At the v2-sregTM level, triclinic V2Ga3 (P-1, No. 2) shows a density of electronic states g(E) within roughly 0.4 eV on either side of the Fermi level of 0.475 states/eV per atom. According to r2SCAN+SOC, tetragonal Ti3TaCoAl5 (P4mm, No. 99) has a density of electronic states g(E) within roughly 0.4 eV on either side of the Fermi level of 0.655 states/eV per atom. According to DFT (PBEsol), tetragonal ordered BeSn0.5Si0.5P2 (100) (I-4, No. 82) (film thickness 10.5 Å) has an E_surf of 1.2 J/m². At the DFT (r2SCAN) level, a neutral missing tantalum atom in orthorhombic TaPt2 (Immm, No. 71) (supercell size: 27 atoms) shows a density of electronic states g(E) within roughly 0.4 eV on either side of the Fermi level of 0.521 states/eV per atom. According to DFT (r2SCAN), trigonal NiSnSb2 (11-20) (P3m1, No. 156) (film thickness 6.1 Å) has a density of electronic states g(E) within roughly 0.2 eV on either side of the Fermi level of 0.670 states/eV per atom. At the PET-OMat-S (machine-learned potential) level, rhombohedral AuBi2Te (11-20) (R-3m, No. 166) (film thickness 6.3 Å) shows an E_surf of 0.3 J/m². At the DFT (PBEsol) level, neutral bismuth on the magnesium site in rhombohedral Mg3Rh3Bi (R-3m, No. 166) (supercell size: 28 atoms) shows a density of electronic states g(E) within roughly 0.4 eV on either side of the Fermi level of 0.495 states/eV per atom. At the hybrid DFT (HSE06) level, the (11-20) surface of CdIn4As4Se (R3m) (4.3 Å film) shows an E_surf of 0.4 J/m². According to DFT (PBEsol), orthorhombic Ca2CuO3 (100) (Immm, No. 71) (film thickness 8.1 Å) has a work function Φ of 3.3 eV. At the r2SCAN+SOC level, scandium replacing yttrium (next to 12 Cu, 1 Ga and 3 Y) in monoclinic Y3Cu8Ga (Cm, No. 8) (1 of 9 replaced) (remark: doubtful: it includes the strain energy of another functional's geometry) shows a substitution energy E_sub of 0.0 eV. At the DFT (r2SCAN) level, the (100) surface of Ta5Mo (C2/m) (9.8 Å film) shows a work function Φ of 3.8 eV. According to r2SCAN+D3(BJ), triclinic HgHI (P1, No. 1) has a mean atomic volume of 30 Å³ per atom.